Calculated properties

At the r²SCAN level, the (10-10) MAX-phase V2GeC surface (terminated by Ge (out of V2Ge), with 2 V (out of V2Ge) and 2 C beneath) shows an outward shift δz of outer Ge atoms with respect to mid-slab of -0.04 angstrom.
According to r²SCAN, the (1 0 0) NaCl-type yttrium arsenide surface (YAs-terminated, with YAs beneath) has an outward shift δz of outer Y atoms with respect to mid-slab of -0.10 angstrom and an outward shift δz of outer As atoms with respect to mid-slab of 0.06 angstrom.
At the r²SCAN level, the (0 0 1) monoclinic lithium triniobate surface in P21/c (O-terminated, with O beneath) shows an outward shift δz of outer O atoms with respect to mid-slab of 0.01 angstrom.
According to r²SCAN, the (0 1 0) orthorhombic bismuth niobate surface in Pnna (terminated by a half layer of Bi, with O beneath) has an outward shift δz of outer Bi atoms with respect to mid-slab of -0.69 angstrom.